Calculations on a neutral Ge vacancy in Mn2Ni3Ge (space group R-3m) (24-atom cell, from the pure elements) with HSE (remark: doubtful: it includes the strain energy of another functional's geometry) yield a formation energy of 2.2 eV.
With r2SCAN+SOC, we obtain for a W-on-Ta substitution (W_Ta) (site 3 of 3) in C7 Ta5 V2 (space group R-3m) (6.67% W) a near-Fermi-level density of states (DOS, window half-width ≈ 0.4 eV) of 0.386 states/eV per atom.
Calculations on Ir1 Pd2 Te6 (space group P-31m) with GGA-PBEsol yield a mean atomic volume of 24 Å³ per atom.
With HSE12s, we obtain for a (1 0 0) slab of Pt1 Ta8 (space group I4/mmm) (19.2 Å film) a workfunction of 3.9 eV.
With LDA, we obtain for a (1 1 0) slab of Cu1 La3 O6 (space group P2/m) (9.5 Å film) an EA of 4.7 eV.
Calculations on a (1 0 1) slab of Ru3 Sc1 Ti2 (space group P4/mmm) (11.7 Å film) with mBEEF yield a near-Fermi-level density of states (DOS, window half-width ≈ 0.2 eV) of 0.409 states/eV per atom.
With SCAN, we obtain for Ni1 Pt1 Si2 Ta2 (space group P-4m2) (remark: doubtful: it includes the strain energy of another functional's geometry) an enthalpy of mixing ΔH_mix from the F-43m end members TaPtSi and TaNiSi of -13.83 meV per atom.
Calculations on a neutral vacant Pt site (Va_Pt) (site 1 of 3) in In1 Pt3 (space group C2/m) (32-atom cell) with HISS yield a near-Fermi-level density of states (DOS, window half-width ≈ 0.4 eV) of 0.377 states/eV per atom.
With r²SCAN, we obtain for Cd8 P1 S5 Te2 (space group P-42m) (far pair) a pair interaction energy E_int (negative values indicate attraction) of 0.086 eV.
Calculations on a neutral vacant Sc site (Va_Sc) (site 4 of 5) in Hf1 Mg1 Sc14 (space group P4/mmm) (32-atom cell) with HSE yield a near-Fermi-level density of states (DOS, window half-width ≈ 0.4 eV) of 1.207 states/eV per atom.
With LDA+U, we obtain for a (1 0 0) slab of Ba1 F1 Mn1 P1 (space group P4/nmm) (7.9 Å film) (remark: doubtful: it includes the strain energy of another functional's geometry) a surface energy σ of 1.0 J m⁻².
With PBEsol+DMFT, we obtain for a Cl-on-S substitution (Cl_S) (site 3 of 3) in ordered TiPtS1.5Se2.5 (space group Pm) (16.7% Cl) a largest local d moment surviving at long times in the paramagnet of 0.130 μ_B and a max. instantaneous d moment of 1.478 μ_B.